According to MACE-MPA-0 (machine-learned potential), a Ta-on-Zr substitution in ZrV<sub>2</sub>Ga<sub>4</sub> (I4/mmm, no. 139) (on 1 of 4 sublattice sites) has a ΔE<sub>sub</sub> of 1.55 eV.

According to SOGGA, a Se-on-S substitution (5-fold site) in BaLaAgS<sub>3</sub> (Cmcm, no. 63) (on 1 of 18 sublattice sites) (remark: doubtful: it includes the strain energy of another functional's geometry) has a ΔE<sub>sub</sub> of 0.20 eV.

According to PBEsol, a Cl-on-C substitution in rock-salt NbC (Fm-3m, no. 225) (on 1 of 16 sublattice sites) has a ΔE<sub>sub</sub> of 1.42 eV.

At the PBEsol level, Te substituting for Se in Th2N2Se (P-3m1) (1 in 6) shows a ΔE<sub>sub</sub> of 1.16 eV.

According to vdW-DF3-opt1, a Sn-on-In substitution (next to 2 As and 2 Sb) in In<sub>3</sub>Al<sub>3</sub>As<sub>4</sub>Sb<sub>2</sub> (Cm, no. 8) (on 1 of 9 sublattice sites) (remark: doubtful: it includes the strain energy of another functional's geometry) has a ΔE<sub>sub</sub> of 0.58 eV.

According to LDA, a Pb-on-Tl substitution in RbTlI<sub>2</sub> (R3m, no. 160) (on 1 of 7 sublattice sites) (remark: doubtful: it includes the strain energy of another functional's geometry) has a ΔE<sub>sub</sub> of 1.68 eV.

According to r2SCAN+rVV10, a Co-on-Al substitution in Al<sub>2</sub>O<sub>3</sub> (Pbcn, no. 60) (on 1 of 16 sublattice sites) has a ΔE<sub>sub</sub> of 5.04 eV.

At the OFR2 level, a Sn-on-Pt substitution in PtIn<sub>2</sub> (Fm-3m, no. 225) (on 1 of 8 sublattice sites) shows a ΔE<sub>sub</sub> of 1.78 eV.

At the PBEsol level, N substituting for O in Ba2LaRhO6 (Fm-3m) (1 in 18) (remark: doubtful) shows a ΔE<sub>sub</sub> of 3.91 eV.

According to rVV10, a Zr-on-Hf substitution in Be<sub>17</sub>Hf<sub>2</sub> (R-3m, no. 166) (on 1 of 4 sublattice sites) has a ΔE<sub>sub</sub> of -0.11 eV.

According to PBEsol, a Te-on-Cl substitution (site 1 of 3) in CsAlCl<sub>4</sub> (Pnma, no. 62) (on 1 of 32 sublattice sites) has a ΔE<sub>sub</sub> of 3.41 eV.

At the TPSS level, a Te-on-Sb substitution (site 3 of 3) in Ga<sub>6</sub>PAs<sub>2</sub>Sb<sub>3</sub> (P1, no. 1) (on 1 of 6 sublattice sites) (remark: doubtful: it includes the strain energy of another functional's geometry) shows a ΔE<sub>sub</sub> of -0.04 eV.

At the PET-OMAD-S (machine-learned potential) level, Ga substituting for Al (site 1 of 3) in CuAl5 (P4/mmm) (1 in 20) shows a ΔE<sub>sub</sub> of 0.04 eV.

According to BEEF-vdW, a Sn-on-Bi substitution in Ba<sub>2</sub>In<sub>2</sub>Bi<sub>2</sub>P (C2/m, no. 12) (on 1 of 8 sublattice sites) (remark: doubtful: it includes the strain energy of another functional's geometry) has a ΔE<sub>sub</sub> of 0.13 eV.

At the r²SCAN level, a Sr-on-La substitution in LaCuHf<sub>2</sub>N<sub>4</sub> (Cmcm, no. 63) (on 1 of 6 sublattice sites) shows a ΔE<sub>sub</sub> of 1.80 eV.

At the TM level, a Hg-on-Zn substitution (next to 4 Hf, 4 Y and 3 Zn) in Y<sub>2</sub>Hf<sub>3</sub>Zn<sub>2</sub> (R3m, no. 160) (on 1 of 8 sublattice sites) (remark: doubtful: it includes the strain energy of another functional's geometry) shows a ΔE<sub>sub</sub> of -0.08 eV.